Q: What does PBEsol give for K2CdGeTe4 in No. 82?
A: The lowest Γ-point phonon frequency excluding acoustic modes (imaginary reported as negative) is 20.89 cm⁻¹.

Q: What does PBEsol give for Cs2NaInI4 in No. 10 (+3% (001) biaxial strain) (remark: without LO-TO splitting)?
A: The top zone-centre optical mode is 104 cm⁻¹.

Task: estimate the PBEsol result for ZnGa2Se2 in No. 166.
Answer: m_e* 0.23 m_0

Q: What does HSEsol give for Sn4CO in No. 10?
A: The calculated band gap is 0.00 eV.